Calculated properties

Task: estimate the MACE-MPA-0 (machine-learned potential) result for ordered Ga0.5Al0.5P0.5Sb0.5 (R3m, rhombohedral).
Answer: formation energy -0.2 eV per atom

Q: What does MACE-MPA-0 (machine-learned potential) give for Cd1 S2 Si1 (P-6m2, hexagonal) (remark: doubtful: it includes the strain energy of another functional's geometry)?
A: The formation energy is -0.1 eV per atom.